Simulation summary

4H-SiC, fluorine–vacancy complex (F_i–v_Si), 4H polytype, charge -2, spin 1/2, on the quasi-cubic site of Si, about Cs symmetry, nucleus: C with 3 Si at 1.82 to 1.83 Å, with the most spin | DD-PBE0 on HSE06 geometries | ¹³C Fermi contact term a: 82.6 MHz | b(¹³C) (where A∥ = a + 2b): 57.6 MHz | spin-up minus spin-down electron count in the atom's Voronoi cell: 0.623 electrons
diamond (C), native carbon interstitial (C_i), charge -1, spin 1/2, about C2v symmetry, nucleus: C with 3 C at 1.30 to 1.40 Å, part of the defect, 1.3 Å from the atom with the most spin | PBEsol on HSE06 geometries | ¹³C Fermi contact term a: -14.9 MHz | b(¹³C) (where A∥ = a + 2b): 7.81 MHz | spin-up minus spin-down electron count in the atom's Voronoi cell: 0.095 electrons
alpha-quartz SiO2 (space group #154), copper–carbon complex (Cu_i–C_Si), charge +2, spin 1/2, about C1 symmetry, nucleus: C with 3 O at 1.27 to 1.30 Å, part of the defect, 3.39 Å from the atom with the most spin | r2SCAN on HSE06 geometries (remark: in a test radical the isotropic part was over 25% off the all-electron value) | ¹³C Fermi contact term a: -0.05 MHz | b(¹³C) (where A∥ = a + 2b): 0.48 MHz
aluminum nitride AlN, vacancy–carbon complex (v_Al–C_N), charge -1, spin 1/2, about Cs symmetry, nucleus: C with 3 Al at 1.93 to 1.94 Å, part of the defect, 3.4 Å from the atom with the most spin | PBEsol on HSE06 geometries (remark: this charge is never the stable one) | ¹³C Fermi contact term a: 1.05 MHz | b(¹³C) (where A∥ = a + 2b): -3.72 MHz | spin-up minus spin-down electron count in the atom's Voronoi cell: 0.013 electrons
hexagonal La2O3, substitutional carbon on the oxygen site (C_O), charge -1, spin 1/2, on the O site with 6 La at a mean 2.73 Å, about D3d symmetry, nucleus: C with 6 La at 2.73 to 2.74 Å, part of the defect and with the most spin | r2SCAN on HSE06 geometries (remark: in a test radical the isotropic part was over 25% off the all-electron value) | ¹³C Fermi contact term a: 77.9 MHz | b(¹³C) (where A∥ = a + 2b): 57.0 MHz
α-Al2O3 (space group #167), carbon interstitial (C_i), charge +1, spin 1/2, about C1 symmetry, nucleus: C with 2 O at 1.37 to 1.45 Å and 1 Al at 1.86 Å, part of the defect and with the most spin | PBEsol on HSE06 geometries (remark: this charge is never the stable one) | ¹³C Fermi contact term a: 111 MHz | b(¹³C) (where A∥ = a + 2b): 81.2 MHz | spin-up minus spin-down electron count in the atom's Voronoi cell: 0.681 electrons